Relaxed structures from a DFT study of interstitial O near the interface of amorphous Al2O3 on amorphous InGa3Zn2O8

They can include metastable forms and reference structures, such as a clean host or a free molecule. Learned potentials proposed many of the starting structures, and made any amorphous part.

A periodic cell (Al52Ga30In10O159Zn20, charge -2), relaxed in r2SCAN:
271
Lattice="11 0 0 0 11 0 0 0 25.3497" pbc="T T T"
Ga 8.395 3.89 0.24
O 7.886 9.344 0.253
O 0.305 9.899 0.302
In 2.54 3.884 0.422
Zn 7.58 0.298 0.699
Zn 3.641 0.667 0.681
O 5.671 7.179 0.796
Ga 9.61 9.074 0.945
Ga 5.567 5.213 0.955
Ga 3.438 7.323 1.01
O 3.708 5.457 1.149
O 5.81 3.164 1.208
O 8.976 5.453 1.17
O 1.532 7.724 1.214
In 0.008 6.181 1.27
O 9.01 2.81 1.622
O 3.014 2.281 1.677
Zn 10.953 2.857 1.704
O 3.311 10.096 1.724
O 0.381 0.975 1.778
Zn 1.458 9.722 1.921
O 9.01 10.546 2.142
O 6.292 0.321 2.168
O 0.801 4.453 2.338
O 9.892 7.786 2.349
Ga 6.064 2.064 2.617
O 6.028 5.466 2.797
Zn 8.336 6.378 2.792
O 3.943 7.808 2.767
O 7.293 7.97 3.138
Ga 10.306 0.367 3.185
Zn 8.725 3.639 3.301
Ga 5.644 7.258 3.272
Ga 3.865 9.843 3.446
Ga 2.841 1.996 3.457
In 7.315 9.992 3.469
O 0.404 9.825 3.624
O 7.31 2.408 3.93
O 4.672 2.501 3.864
Zn 4.8 4.537 3.907
O 0.981 6.709 3.875
Ga 10.742 8.062 3.982
O 2.872 0.326 4.12
Ga 1.289 4.799 4.087
O 10.028 1.857 4.297
O 8.732 5.208 4.323
Zn 2.833 7.118 4.327
O 5.441 9.758 4.374
O 1.775 2.932 4.577
O 3.131 5.19 4.65
O 8.708 10.657 4.915
O 2.981 8.903 5.024
O 5.164 7.2 5.114
Ga 8.323 1.491 5.222
Zn 1.642 10.34 5.169
Ga 5.496 2.402 5.575
O 5.921 4.212 5.615
O 10.049 7.97 5.646
O 0.538 4.689 5.826
Zn 10.69 2.913 5.91
Ga 4.667 8.839 5.953
O 6.663 1.087 6.089
In 7.813 4.971 6.237
Zn 4.808 5.837 6.363
O 8.752 2.839 6.503
In 2.436 3.809 6.538
Zn 10.773 6.313 6.641
O 4.049 2.397 6.729
In 9.141 9.549 6.702
O 0.589 10.261 6.717
O 4.554 10.442 6.958
O 7.094 9.133 7.166
Ga 6.327 10.784 7.424
O 0.95 2.452 7.461
O 9.22 5.679 7.497
O 1.381 7.042 7.485
O 6.315 6.003 7.602
O 3.655 5.054 7.685
O 4.231 8.044 7.741
Ga 0.888 8.727 7.825
Zn 1.425 0.562 7.873
O 8.845 0.233 8.069
Ga 4.434 1.917 8.457
In 8.055 2.225 8.497
O 10.134 8.828 8.465
Ga 3.864 9.78 8.629
O 6.132 1.2 8.667
Zn 2.932 6.669 8.692
In 6.179 7.799 8.76
O 3.165 0.704 8.879
Ga 5.434 4.808 8.904
O 2.053 9.503 8.974
O 7.123 4.01 9.054
Ga 0.393 2.758 9.262
Zn 8.784 5.187 9.312
O 9.661 3.247 9.519
O 5.538 9.738 9.533
O 0.286 0.854 9.668
O 4.467 3.296 9.658
O 1.617 4.022 9.785
Ga 9.601 10.969 9.794
O 4.774 6.278 9.851
O 7.825 7.239 9.889
Ga 9.527 7.921 9.94
O 10.212 6.287 10.28
Zn 2.085 0.095 10.473
Zn 6.278 0.305 10.54
O 8.215 1.052 10.518
O 2.247 6.94 10.713
Ga 3.038 3.341 10.827
O 9.77 9.501 10.978
In 0.79 5.435 11.261
O 2.287 1.795 11.444
O 3.086 9.758 11.397
In 9.149 2.704 11.64
Ga 4.169 6.447 11.642
Zn 7.631 6.421 11.731
O 5.187 1.123 11.896
O 10.959 3.642 12.037
O 3.396 4.699 12.027
Ga 2.106 8.357 11.998
O 8.205 4.64 12.057
O 5.851 7.094 12.143
O 10.267 1.124 12.771
Ga 1.105 1.432 12.843
Zn 4.032 10.702 12.825
O 8.236 8.051 12.856
Ga 9.727 9.147 12.855
O 3.339 7.453 13.046
O 0.497 8.345 13.014
Ga 6.032 2.1 13.164
O 7.892 2.252 13.346
O 0.586 5.692 13.362
O 5.912 3.885 13.471
Ga 6.452 8.289 13.461
O 2.018 10.968 13.522
O 5.936 10.103 13.568
Al 7.778 4.211 13.736
Al 0.099 4.067 13.84
Zn 4.044 4.263 13.778
O 1.3 2.76 14.028
Al 0.591 7.104 14.373
O 9.621 10.129 14.395
Ga 9.342 1.063 14.479
O 9.458 3.938 14.535
O 7.453 5.679 14.734
O 5.24 1.531 14.838
Al 3.685 7.488 14.85
O 5.556 7.604 14.894
Al 6.201 0.052 15.049
O 4.12 5.694 15.105
O 3.365 9.312 15.116
Al 1.981 10.454 15.208
O 2.01 6.846 15.335
O 10.215 7.371 15.398
O 7.759 0.715 15.509
O 3.214 3.456 15.513
Al 5.85 5.95 15.67
Al 1.486 2.523 15.813
O 0.768 4.291 15.836
Al 8.614 6.544 15.839
O 10.495 1.875 15.861
Al 2.463 5.155 15.874
O 8.131 8.256 15.897
Al 9.812 9.195 15.958
O 2.29 0.957 16.056
Al 4.744 2.762 16.118
O 0.623 9.688 16.116
Al 9.822 3.544 16.369
O 5.849 4.121 16.408
O 5.78 9.99 16.387
Al 4.189 9.303 16.724
O 9.071 5.145 16.898
O 8.184 2.812 17.004
O 4.104 7.598 16.994
Al 7.275 9.249 16.993
O 6.874 6.264 17.145
O 8.736 10.232 17.219
Al 7.372 4.375 17.336
Al 8.175 1.039 17.369
O 4.426 1.918 17.601
O 2.627 5.277 17.621
O 3.006 10.168 17.63
O 1.652 2.594 17.773
Al 2.775 1.006 17.9
Al 1.22 9.59 17.855
O 10.469 3.525 18.203
Al 2.986 6.938 18.151
O 6.668 0.566 18.347
O 1.568 7.914 18.277
Al 1.272 4.341 18.39
O 6.888 8.616 18.536
O 10.527 9.121 18.484
O 1.064 0.262 18.605
Al 0.049 1.862 18.591
O 9.483 1.031 18.679
O 0.237 5.747 18.707
Al 7.319 6.881 18.798
Al 9.551 5.074 18.938
O 9.075 6.889 19.003
Al 10.89 7.46 19.038
O 7.631 4.731 19.086
Al 5.282 1.557 19.153
Al 9.527 10.341 19.299
Al 6.479 10.131 19.548
O 3.561 0.945 19.651
O 4.83 9.387 19.73
O 3.619 6.782 19.783
O 6.039 2.95 20.109
O 2.036 4.248 20.102
O 6.115 6.479 20.063
O 0.637 1.936 20.291
O 8.086 10.08 20.293
Al 1.048 0.171 20.496
Al 6.316 4.738 20.47
Al 5.029 7.836 20.644
O 2.176 9.751 20.62
O 5.871 0.521 20.669
O 9.875 4.724 20.697
Al 3.834 10.489 20.679
Al 3.077 5.506 20.84
O 0.273 7.494 20.774
O 10.482 10.438 20.836
Al 1.469 3.046 21.282
Al 6.684 1.907 21.447
O 4.512 4.644 21.431
Al 0.16 5.813 21.55
Al 1.826 8.146 21.568
O 6.355 8.597 21.67
O 3.696 8.174 21.904
Al 7.758 9.544 21.933
O 8.357 2.348 21.996
O 7.3 4.886 22.035
O 1.926 6.238 21.952
Al 8.982 4.203 22.155
O 1.14 0.415 22.308
O 2.835 2.453 22.291
O 0.539 3.977 22.418
O 4.032 10.916 22.491
Al 10.739 10.194 22.6
Al 4.269 3.417 22.675
O 9.922 6.004 22.828
O 9.237 9.032 22.767
O 7.251 0.04 22.935
O 5.757 2.478 22.856
Al 2.613 0.824 23.068
O 0.941 8.848 23.074
Al 8.537 1.33 23.468
Al 6.685 5.759 23.453
O 5.119 6.398 23.523
Al 4.312 7.911 23.5
Al 5.507 10.779 23.518
Al 9.369 7.452 23.578
O 10.056 0.483 23.91
O 9.347 3.759 23.961
Al 0.107 3.988 24.085
O 7.692 7.096 24.062
O 5.468 9.135 24.194
O 4.148 3.499 24.441
O 2.185 0.563 24.725
O 2.981 8.01 24.658
Al 5.796 2.587 24.771
O 6.729 4.57 24.84
Al 1.154 8.397 24.806
O 5.196 0.86 24.887
O 7.613 1.91 24.884
O 1.001 5.174 25.021
O 10.373 7.695 25.024
O 0.59 2.61 25.102
Al 6.674 8.172 25.084
Al 0.468 0.757 25.241

A periodic cell (Al52Ga30In10O159Zn20, charge -1, net moment 1 μB), relaxed in r2SCAN:
271
Lattice="11 0 0 0 11 0 0 0 25.3497" pbc="T T T"
Ga 8.395 3.893 0.241
O 7.893 9.357 0.245
O 0.315 9.91 0.3
In 2.536 3.897 0.433
Zn 7.599 0.315 0.71
Zn 3.644 0.679 0.708
O 5.647 7.188 0.737
Ga 9.618 9.085 0.942
Ga 5.567 5.225 0.958
Ga 3.467 7.336 1.01
O 5.814 3.182 1.213
O 3.711 5.465 1.156
O 8.984 5.462 1.151
O 1.551 7.732 1.214
In 0.02 6.191 1.276
O 9.011 2.819 1.627
O 3.021 2.295 1.685
Zn 10.952 2.867 1.718
O 3.324 10.091 1.726
O 0.39 0.987 1.79
Zn 1.468 9.722 1.923
O 9.017 10.555 2.138
O 6.298 0.332 2.17
O 0.818 4.458 2.334
O 9.896 7.794 2.342
Ga 6.068 2.075 2.617
O 6.037 5.491 2.792
Zn 8.336 6.387 2.772
O 3.964 7.811 2.775
O 7.294 7.984 3.103
Ga 10.311 0.37 3.19
Zn 8.722 3.654 3.301
Ga 5.655 7.271 3.315
Ga 3.877 9.845 3.448
Ga 2.847 2 3.462
In 7.32 10 3.466
O 0.409 9.829 3.621
O 7.312 2.421 3.932
O 4.676 2.511 3.861
Zn 4.803 4.545 3.89
O 0.98 6.711 3.863
Ga 10.743 8.066 3.976
O 2.884 0.328 4.121
Ga 1.298 4.803 4.085
O 10.034 1.865 4.296
O 8.737 5.227 4.312
Zn 2.829 7.124 4.314
O 5.452 9.752 4.379
O 1.781 2.936 4.58
O 3.139 5.201 4.647
O 8.715 10.666 4.91
O 2.987 8.901 5.024
O 5.19 7.204 5.14
Ga 8.331 1.502 5.218
Zn 1.649 10.341 5.161
Ga 5.508 2.414 5.565
O 5.928 4.224 5.602
O 10.052 7.974 5.64
O 0.543 4.694 5.822
Zn 10.696 2.92 5.901
Ga 4.665 8.839 5.959
O 6.672 1.097 6.087
In 7.819 4.986 6.222
Zn 4.811 5.823 6.362
O 8.756 2.853 6.499
In 2.443 3.81 6.533
Zn 10.778 6.318 6.627
O 4.061 2.401 6.721
In 9.15 9.556 6.693
O 0.594 10.261 6.71
O 4.56 10.442 6.963
O 7.106 9.139 7.174
Ga 6.335 10.788 7.405
O 0.955 2.451 7.453
O 9.22 5.697 7.489
O 1.384 7.038 7.483
O 6.32 5.993 7.604
O 3.658 5.048 7.688
O 4.233 8.045 7.743
Ga 0.896 8.725 7.812
Zn 1.438 0.565 7.851
O 8.855 0.24 8.068
Ga 4.443 1.911 8.445
O 10.139 8.819 8.447
In 8.055 2.227 8.486
Ga 3.87 9.778 8.636
O 6.139 1.189 8.666
Zn 2.943 6.668 8.677
In 6.18 7.796 8.749
O 3.167 0.706 8.87
Ga 5.443 4.804 8.907
O 2.055 9.498 8.969
O 7.13 4.004 9.073
Ga 0.395 2.75 9.247
Zn 8.788 5.172 9.289
O 9.666 3.241 9.514
O 5.534 9.722 9.552
O 0.291 0.852 9.667
O 4.482 3.286 9.653
O 1.626 4.002 9.789
Ga 9.604 10.971 9.788
O 4.78 6.276 9.85
O 7.814 7.227 9.893
Ga 9.516 7.903 9.902
O 10.191 6.274 10.294
Zn 2.072 0.093 10.448
Zn 6.287 0.289 10.527
O 8.219 1.052 10.529
O 2.26 6.92 10.708
Ga 3.057 3.331 10.822
O 9.741 9.484 10.949
In 0.791 5.418 11.231
O 2.327 1.78 11.45
O 3.088 9.763 11.371
In 9.152 2.688 11.636
Ga 4.161 6.428 11.635
Zn 7.637 6.376 11.708
O 5.227 1.098 11.919
O 10.949 3.638 12.036
O 3.426 4.678 12.031
Ga 2.121 8.354 11.964
O 8.184 4.585 12.081
O 5.853 7.015 12.172
O 10.304 1.107 12.742
Ga 1.136 1.426 12.832
Ga 9.713 9.11 12.8
Zn 4.026 10.704 12.791
O 8.231 8 12.868
O 3.347 7.468 13.044
O 0.502 8.341 12.964
Ga 6.071 2.046 13.2
O 0.655 5.666 13.336
O 7.941 2.183 13.44
Ga 6.438 8.238 13.449
O 5.942 3.825 13.513
O 2.046 10.963 13.524
O 5.925 10.055 13.58
Al 0.107 4.064 13.826
Al 7.777 4.201 13.768
Zn 4.081 4.262 13.779
O 1.295 2.751 14.028
Al 0.636 7.097 14.304
O 9.559 10.111 14.329
Ga 9.384 1.052 14.438
O 9.466 3.993 14.545
O 7.436 5.671 14.761
O 5.269 1.494 14.88
Al 3.691 7.497 14.856
O 5.568 7.606 14.928
O 4.119 5.694 15.105
O 3.381 9.317 15.142
Al 6.124 10.963 15.073
Al 1.998 10.454 15.208
O 2.009 6.854 15.332
O 10.223 7.359 15.274
O 3.216 3.449 15.521
O 7.728 0.654 15.559
Al 5.837 5.951 15.708
O 10.454 1.873 15.834
Al 1.494 2.532 15.809
O 0.764 4.283 15.842
Al 8.68 6.5 15.775
Al 2.462 5.157 15.868
Al 9.819 9.153 15.852
O 8.196 8.186 16.018
O 2.272 0.96 16.059
Al 4.739 2.746 16.136
O 0.59 9.693 16.072
Al 9.815 3.55 16.366
O 5.835 4.104 16.417
O 5.765 9.938 16.442
Al 4.153 9.29 16.785
O 9.049 5.153 16.909
O 8.678 10.356 16.928
O 8.156 2.82 17
O 4.052 7.589 17.015
Al 7.264 9.209 17.025
O 6.789 6.245 17.215
Al 7.34 4.395 17.357
Al 8.129 1.099 17.464
O 4.42 1.88 17.608
O 2.59 5.288 17.617
O 2.932 10.168 17.616
O 1.633 2.587 17.78
Al 1.142 9.619 17.819
Al 2.757 1.003 17.907
Al 2.895 6.956 18.148
O 10.441 3.509 18.204
O 1.465 7.952 18.267
O 6.676 0.539 18.401
Al 1.249 4.346 18.389
O 10.356 9.159 18.411
O 1.016 0.248 18.625
Al 0.045 1.86 18.606
O 7.003 8.636 18.608
O 9.48 0.987 18.673
O 0.209 5.753 18.691
Al 7.308 6.859 18.834
Al 9.536 5.06 18.963
Al 10.817 7.468 19.038
O 7.621 4.714 19.11
O 9.055 6.861 19.058
Al 5.268 1.518 19.171
Al 9.59 10.386 19.457
O 4.775 9.379 19.628
O 3.512 0.939 19.659
Al 6.484 10.042 19.697
O 3.56 6.799 19.766
O 6.036 2.91 20.122
O 2.011 4.257 20.098
O 6.081 6.473 20.081
O 0.629 1.935 20.304
O 8.128 10.232 20.371
Al 1.114 0.188 20.527
Al 6.287 4.715 20.486
Al 4.978 7.84 20.582
O 2.198 9.754 20.637
O 5.793 0.486 20.697
O 9.885 4.707 20.707
Al 3.863 10.489 20.688
Al 3.062 5.509 20.832
O 0.261 7.507 20.762
O 10.57 10.407 20.889
Al 1.466 3.054 21.291
O 4.498 4.632 21.403
O 6.374 8.762 21.441
Al 6.671 1.865 21.47
Al 0.158 5.818 21.559
Al 1.825 8.158 21.563
O 1.924 6.261 21.947
O 3.718 8.191 21.886
O 8.352 2.346 21.984
O 7.296 4.879 22.032
Al 7.781 9.605 21.977
Al 8.97 4.19 22.148
O 1.16 0.444 22.337
O 2.84 2.467 22.291
O 0.557 3.997 22.427
O 4.025 10.921 22.514
Al 4.27 3.43 22.679
Al 10.775 10.216 22.659
O 9.919 6.007 22.832
O 9.248 9.057 22.792
O 7.242 0.089 22.944
O 5.75 2.479 22.865
Al 2.631 0.851 23.096
O 0.956 8.852 23.083
Al 6.692 5.76 23.448
O 5.129 6.404 23.44
Al 8.557 1.385 23.489
Al 4.311 7.907 23.489
Al 5.499 10.807 23.532
Al 9.38 7.461 23.583
O 10.063 0.507 23.926
O 9.347 3.732 23.948
O 7.688 7.121 24.026
Al 0.107 4 24.09
O 5.513 9.128 24.113
O 4.148 3.515 24.444
O 2.194 0.585 24.748
O 2.999 8.02 24.655
Al 5.789 2.599 24.782
O 6.733 4.588 24.84
Al 1.17 8.399 24.816
O 5.195 0.869 24.907
O 7.609 1.933 24.898
O 1.001 5.191 25.02
O 10.383 7.705 25.027
O 0.593 2.627 25.114
Al 6.685 8.188 25.072
Al 0.481 0.776 25.264

A periodic cell (Al52Ga30In10O159Zn20, charge -2), relaxed in r2SCAN:
271
Lattice="11 0 0 0 11 0 0 0 25.3497" pbc="T T T"
Ga 8.348 3.919 0.239
O 7.856 9.382 0.233
O 0.265 9.915 0.29
In 2.486 3.914 0.449
Zn 7.566 0.331 0.732
Zn 3.578 0.675 0.678
O 5.595 7.211 0.755
Ga 9.572 9.093 0.943
Ga 5.524 5.248 0.969
Ga 3.424 7.357 1.006
O 5.774 3.195 1.212
O 3.668 5.482 1.154
O 8.944 5.469 1.166
O 1.501 7.738 1.194
In 10.977 6.199 1.261
O 8.964 2.821 1.603
O 2.984 2.288 1.665
Zn 10.908 2.858 1.713
O 3.294 10.084 1.704
O 0.344 0.983 1.772
Zn 1.436 9.72 1.9
O 8.977 10.557 2.142
O 6.279 0.337 2.2
O 0.799 4.453 2.293
O 9.858 7.799 2.332
Ga 6.051 2.089 2.612
O 6.008 5.52 2.797
Zn 8.297 6.399 2.791
O 3.914 7.816 2.785
O 7.259 8.002 3.1
Ga 10.279 0.365 3.19
Zn 8.719 3.662 3.288
Ga 5.616 7.303 3.332
Ga 2.846 2.007 3.448
Ga 3.853 9.831 3.43
In 7.306 10.013 3.522
O 0.39 9.828 3.586
O 0.961 6.714 3.814
O 7.299 2.444 3.925
O 4.666 2.532 3.854
Zn 4.807 4.567 3.921
Ga 1.277 4.805 4.048
Ga 10.717 8.067 3.965
O 2.884 0.328 4.098
O 10.025 1.903 4.246
O 8.727 5.228 4.306
Zn 2.793 7.12 4.353
O 5.419 9.712 4.372
O 1.767 2.943 4.542
O 3.118 5.197 4.636
O 8.764 10.688 4.908
O 2.949 8.906 5.036
Zn 1.619 10.36 5.114
Ga 8.337 1.514 5.197
O 5.139 7.199 5.157
Ga 5.532 2.416 5.549
O 5.952 4.23 5.606
O 10.037 7.998 5.622
O 0.533 4.715 5.775
Zn 10.734 2.918 5.873
O 6.666 1.05 6.014
Ga 4.609 8.833 5.984
In 7.857 4.953 6.238
Zn 4.86 5.828 6.415
O 8.785 2.816 6.498
In 2.478 3.874 6.491
Zn 10.793 6.355 6.594
O 0.551 10.254 6.641
O 4.084 2.43 6.697
In 9.245 9.647 6.776
O 4.559 10.421 6.976
O 7.184 9.177 7.171
O 1.051 2.49 7.368
O 1.484 7.008 7.379
Ga 6.327 10.78 7.385
O 9.285 5.65 7.472
O 6.384 5.99 7.619
O 3.685 5.063 7.714
Ga 0.941 8.685 7.715
Zn 1.532 0.53 7.754
O 4.287 8.04 7.798
O 9.032 0.216 8.269
O 10.205 8.592 8.346
Ga 4.501 1.956 8.419
In 8.159 2.169 8.52
O 6.194 1.214 8.604
Zn 2.987 6.678 8.693
In 6.263 7.821 8.729
Ga 3.906 9.794 8.72
O 2.068 9.564 8.797
O 3.262 0.734 8.87
Ga 5.568 4.819 8.971
O 7.24 3.994 9.069
Ga 0.499 2.761 9.162
Zn 8.907 5.126 9.27
O 0.488 0.883 9.426
O 9.778 3.236 9.497
O 5.632 9.75 9.525
O 4.573 3.31 9.653
O 1.692 3.995 9.843
O 4.915 6.292 9.916
O 7.841 7.216 9.923
Ga 9.548 7.89 9.876
Ga 9.815 0.163 10.139
O 10.21 6.255 10.335
Zn 2.058 0.189 10.391
Zn 6.407 0.281 10.481
O 8.181 1.143 10.557
O 2.343 6.942 10.729
Ga 3.152 3.343 10.838
O 9.784 9.423 10.949
O 3.187 9.784 11.109
In 0.845 5.435 11.24
O 2.546 1.777 11.54
In 9.22 2.684 11.644
Zn 7.7 6.285 11.697
Ga 4.266 6.444 11.686
O 10.53 0.961 11.778
O 5.503 1.051 12.01
Ga 2.255 8.46 11.953
O 10.917 3.732 12.108
O 3.596 4.675 12.051
O 8.154 4.468 12.158
Zn 3.926 0.127 12.443
O 5.952 6.941 12.355
Ga 1.071 1.307 12.83
Ga 9.784 9.02 12.784
O 8.401 7.771 12.889
O 3.456 7.554 13.047
O 0.628 8.375 12.997
O 0.81 5.673 13.344
O 2.31 10.906 13.323
Ga 6.382 1.763 13.427
Ga 6.664 8.229 13.51
O 8.264 1.948 13.645
O 6.11 3.567 13.721
Zn 4.223 4.113 13.753
O 6.452 10.021 13.803
Al 0.185 4.099 13.862
Al 7.87 4.117 13.859
O 1.291 2.73 13.999
O 0.212 0.439 14.286
Al 0.751 7.101 14.296
O 9.329 9.843 14.347
O 9.544 4.039 14.651
Ga 9.51 0.797 14.789
O 7.46 5.605 14.815
Al 3.689 7.54 14.867
O 4.183 5.709 15.004
Al 1.71 10.558 14.981
O 5.604 1.351 15.133
O 5.751 7.612 15.104
O 10.272 7.239 15.225
O 3.179 9.293 15.156
O 2.077 6.82 15.371
Al 6.476 10.804 15.36
O 3.33 3.404 15.455
Al 5.838 5.794 15.649
Al 8.748 6.468 15.729
Al 1.432 2.468 15.799
O 0.852 4.297 15.831
Al 2.545 5.104 15.845
Al 9.847 8.933 15.797
O 8.084 0.309 16.02
O 2.257 0.907 16.047
Al 4.813 2.673 16.147
O 0.525 9.578 16.067
O 8.237 8.152 16.177
O 10.557 1.969 16.266
Al 9.829 3.62 16.458
O 5.812 4.125 16.497
O 5.681 9.807 16.538
Al 3.975 9.418 16.71
Al 6.506 8.199 16.773
O 8.109 2.895 17.012
O 8.995 5.216 16.974
O 4.11 7.69 17.037
O 6.653 6.359 17.227
Al 7.316 4.442 17.407
Al 8.008 1.234 17.54
O 4.362 1.927 17.646
O 2.64 5.305 17.605
O 2.898 10.2 17.749
O 1.645 2.618 17.771
Al 1.115 9.627 17.776
Al 2.708 1.029 17.897
Al 2.915 6.991 18.137
O 10.396 3.564 18.265
O 1.464 7.971 18.259
O 10.274 9.137 18.313
O 6.567 0.631 18.355
Al 10.963 1.835 18.393
Al 1.264 4.36 18.376
O 6.87 8.555 18.489
O 0.922 0.249 18.564
O 9.377 0.859 18.574
O 0.204 5.782 18.653
Al 9.541 5.099 18.999
Al 7.307 6.863 18.955
Al 10.813 7.49 19.017
O 7.563 4.801 19.127
O 9.047 6.884 19.139
Al 5.166 1.581 19.22
Al 6.423 10.091 19.395
Al 9.499 10.293 19.42
O 3.443 0.979 19.689
O 4.787 9.387 19.715
O 3.527 6.818 19.779
O 6.001 2.948 20.136
O 1.964 4.273 20.095
O 6.026 6.475 20.128
O 0.53 1.951 20.194
O 7.989 10.073 20.269
Al 1.014 0.218 20.463
Al 6.208 4.734 20.541
O 5.771 0.506 20.649
O 2.131 9.791 20.627
O 9.84 4.735 20.723
O 0.234 7.533 20.745
Al 4.961 7.856 20.662
Al 3.807 10.509 20.685
Al 3.003 5.528 20.837
O 10.47 10.412 20.846
Al 1.364 3.038 21.237
O 4.437 4.644 21.419
Al 6.617 1.861 21.481
Al 0.108 5.849 21.571
Al 1.779 8.189 21.559
O 6.291 8.573 21.702
O 3.637 8.212 21.904
Al 7.658 9.566 21.932
O 8.298 2.359 21.989
O 1.865 6.272 21.955
O 7.245 4.899 22.057
Al 8.925 4.221 22.169
O 1.062 0.484 22.281
O 2.757 2.48 22.262
O 0.486 3.987 22.41
O 3.971 10.946 22.501
Al 10.693 10.227 22.624
Al 4.188 3.429 22.682
O 9.855 6.048 22.821
O 9.162 9.074 22.752
O 7.167 0.099 22.889
O 5.683 2.492 22.859
Al 2.544 0.858 23.052
O 0.89 8.885 23.066
Al 8.488 1.364 23.475
Al 6.63 5.793 23.465
O 5.054 6.407 23.48
Al 4.274 7.935 23.495
Al 5.434 10.817 23.538
Al 9.305 7.494 23.578
O 9.999 0.501 23.908
O 9.302 3.771 23.955
Al 0.07 3.985 24.082
O 7.634 7.13 24.073
O 5.425 9.168 24.191
O 4.082 3.512 24.444
O 2.942 8.036 24.646
O 2.131 0.57 24.706
Al 5.735 2.612 24.781
O 6.68 4.603 24.846
Al 1.117 8.414 24.797
O 5.145 0.887 24.907
O 7.555 1.927 24.882
O 0.953 5.189 25
O 10.33 7.721 25.009
O 0.543 2.616 25.101
Al 6.63 8.218 25.094
Al 0.426 0.771 25.252
